DFT results

formula; system; theory; remark; formation energy of the added O (relative to O2 at 0 K, uncorrected) [eV]
shorted metal-ferroelectric-metal structure of Pca2_1 Hf0.5Zr0.5O2(001) with Ti-terminated TiN(111) as top and bottom electrodes; 8 cation planes thick, ordered alloy, rock-salt TiN strained to fit the film, abrupt single-domain model, polarization counted from cubic fluorite, polarized from bottom to top, with one added O atom between cation planes 7 and 8 from the bottom, one per 79 Å², neutral cell; RPBE on r2SCAN+rVV10 geometries; "not checked against measurements; the added atom left the layer that it was put in; the film became distorted at an interface"; -3.90